{"compound": "amorphous InGaZnO4 of low density (5.53 g/cm³)", "system": "O atom (bonded to 2 Ga and 1 Zn; 3.79 Å from the defect) at interstitial H (charge -1; as a hydroxyl; nearest metals Zn at 2.5 Å, Zn at 2.5 Å, In at 2.6 Å, Ga at 2.7 Å and Ga at 2.9 Å)", "method": "HSE06 on r2SCAN geometries", "remark": "such values missed their lab check; a learned potential made the glass; metals trap two of the electrons, and in HSE06 such forms are almost never as stable as charge +1", "C_Q (e²qQ/h) of ¹⁷O [MHz]": 6.41}